DFT results

Cu(111) with no preadsorbed species, band of the antisymmetric N-C stretch of CH3 bonded to N (mixed with the rock of CH3 bonded to N; the higher in wavenumber of 2 such; one mode per cell) at the reacting site after the step SiMe3(NMe2) → SiMe3* + NMe2*, 0.9 nm² surface cell; DFT-PBEsol (remark: such values missed their lab check in r2SCAN+rVV10; the product may have lower forms); harmonic frequency 1128 cm⁻¹
CHCCHCCHO adsorbed on the Rh(100) surface; rev-vdW-DF2 (remark: this method missed its lab check); formation energy referenced to gas-phase CH4, H2O and H2 4.68 eV
germanium, In–Ga complex (In(Ge)–Ga(Ge)), spin state with total moment 1 μB for defect charge -1 and 0 μB for defect charge -2; HSE06 + one-dimensional multiphonon theory (remark: the pair isn't bound at some charges; such values missed their lab check badly, and real capture can be far faster); electron-capture cross section of the -1 charge state at room temperature, direct multiphonon process 1.2e-17 cm²; electron-capture cross section of the -1 charge state at 150 K, direct multiphonon process 2.1e-18 cm²; electron-capture cross section of the -1 charge state at 450 K, direct multiphonon process 2.2e-17 cm²; Cn (300 K, direct multiphonon capture, defect charge q = -1 before capture) 3e-10 cm³/s; Ea of the electron capture cross section around 300 K, defect initially in charge state -1 0.05 eV
short-circuited Pt(111)/Hf0.5Zr0.5O2(111)/Pt(111) capacitor with the film in the ferroelectric Pca2_1 phase, 6 cation planes thick, ordered alloy, fcc Pt strained to fit the film, abrupt single-domain model, polarization counted from cubic fluorite, polarized from bottom to top, with one O vacancy just under cation plane 6 from the bottom (by its place in the cubic fluorite), on a site that is fourfold in the bulk, one per 45 Å², neutral cell; r2SCAN+rVV10 (remark: not checked against measurements; an electrode reconstructed; includes a slide or shear of the stack; includes the electrode's rearranging); ΔE_vac (ref. O2, 0 K, uncorrected) 5.15 eV
monoclinic HfO2 (space group P21/c), Sr on Hf's site next to interstitial H, charge -1; DFT-r2SCAN (remark: such values missed their lab check); O 1s binding energy shift relative to defect-free bulk in the initial-state approximation (single atom 1.2 Å from the defect centre) 0.90 eV; O 1s binding energy shift from the defect-free crystal in the initial-state approximation, for one atom 2.3 Å from the defect centre (lower value of 2 site types at this distance) -0.68 eV; initial-state O 1s core-level shift (CLS, binding-energy scale) from pristine bulk for one atom in the shell 2.3 Å from the defect center, higher in value of the shell's 2 site classes -0.57 eV; O 1s binding energy shift relative to defect-free bulk in the initial-state approximation (single atom 2.4 Å from the defect centre) -0.69 eV; O 1s binding energy shift relative to defect-free bulk in the initial-state approximation (single atom 2.8 Å from the defect centre) -0.77 eV; O 1s binding energy shift relative to defect-free bulk in the initial-state approximation (single atom 3.0 Å from the defect centre) -0.13 eV
cubic Y2O3 (space group Ia-3), Si on Y's site, on the Y site with 6 O neighbours at a mean 2.28 Å, net spin 1 μB at charge 0 and 0 μB at charge -1, in a metastable form at charge 0; HISS (remark: it has rearranged away from the named sites; one charge is never the lowest (negative U); the host also self-traps holes; such barriers missed their lab check, and real ones can be far lower); hole capture barrier Eb (classical, CCD, initial charge state q = -1) 1.62 eV; Marcus barrier for hole capture in charge state -1 1.33 eV
Ag adatom on single-layer 1T-ZrS2; transition-state theory on HSE06//r2SCAN+rVV10 with r2SCAN+rVV10's prefactor (remark: the same calculation in r2SCAN+rVV10 missed its lab check on barriers; the program warned about an electronic state; may depend on the cell and k-mesh; only a scale, as the barrier is under 3 kT); adatom hop rate per path along the easy diffusion direction at 250 °C 2.1e+11 s⁻¹; adatom hop rate per path along the easy diffusion direction at 400 °C 3.5e+11 s⁻¹
α-aluminum(III) oxide (space group #167), Ga–C complex (Ga(Al)–C(O)), charge +1, spin 1/2, about C1 symmetry, nucleus: Ga with 5 O at 1.89 to 2.11 Å and 1 C at 2.01 Å, part of the defect, 2.01 Å from the atom with the most spin; DFT-HSE06 (remark: this charge is never the stable one; the isotropic part lacks core polarization); A_iso(⁶⁹Ga) 151 MHz; ⁶⁹Ga anisotropic hyperfine parameter b (A∥ = a + 2b) 16.7 MHz